Computed values

Crystal, Symmetry, System, Method, Calculated band gap [eV]
BaHSeBr, P63mc, -, HSE06, 4.29
Fe13Ge3, "Pm-3m, cubic", [111] axis strained uniaxially by -1.5%, r²SCAN, 0.00
PbMgSn3Se2Te3, "Amm2, orthorhombic", -, r²SCAN, 0.34
ordered PbSe0.5S1.5, "Fmm2, orthorhombic", -, revPBE0, 1.05
Pt8SbP2, "C2/m, monoclinic", -, HSE06, 0.00
Ag2TiCl6, "R-3, rhombohedral", -, evGW@r2SCAN, 4.28
Ge2N2O, "Cmc21, orthorhombic", -, PBE0@PBE, 5.03
Sc3Ga2Al2N7, "R3m, rhombohedral", [11-20] axis strained uniaxially by +1.2%, r2SCAN+D3(BJ)-ATM, 1.07
CO2, "Pa-3, cubic", -, HSE06, 8.70
BaCaTaNbO6, "F-43m, cubic", [001] axis strained uniaxially by +1%, PBEsol, 0.00
BaAlBr6, "Fm-3m, cubic", at a pressure of 6 GPa, AM05, 0.00
Ag4In4Se5S3, "P1, triclinic", under biaxial strain of -1% in the (001) plane, LDA, 0.21